Computed values

Task: estimate the r2SCAN result for a neutral Hf-on-Al antisite in Ti2Al2Hf2C5 (R-3m) (33-atom cell).
Answer: mean outward NN displacement Δr around the defect 0.093 Å and maximum change in position of a host atom 0.138 Å